Computed values

Task: estimate the r²SCAN on r²SCAN+rVV10 geometries result for an isolated slab with 8 metal-atom layers built from bulk P21/c ZrO₂ in the (-111) orientation (double-sided H₂O adsorption, 4 per side per 44 Å² cell) (remark: not checked against measurements; some molecules are loosely bound and turn easily; sensitive to the arrangement of H).
Answer: magnitude of the vacuum-level offset between the two faces 0.06 eV

Q: What does HSE06 on r²SCAN+rVV10 geometries give for a free-standing (100) film of 6 cation layers cut from antipolar orthorhombic (Pbca) HfO2 (indexed on a 10.0 × 5.2 × 5.0 Å cell, with 3 H2O taken up on each face per 26 Å² cell) (remark: not checked against measurements; some molecules are loosely bound and turn easily; sensitive to the arrangement of H)?
A: The magnitude of the vacuum-level offset between the two faces is 0.00 eV and the change in ionization potential relative to the bare film (from the bulk VBM, averaged over both surfaces) is -0.02 eV.

Task: estimate the PBEsol on r²SCAN+rVV10 geometries result for an isolated slab with 6 metal-atom layers built from bulk P21/c Hf₀.₅Zr₀.₅O₂ in the (010) orientation (Hf/Zr alternating plane by plane, after adsorption of 1 H₂O per side per 27 Å² cell) (remark: not checked against measurements; sensitive to the arrangement of H).
Answer: magnitude of the vacuum-level offset between the two faces 0.23 eV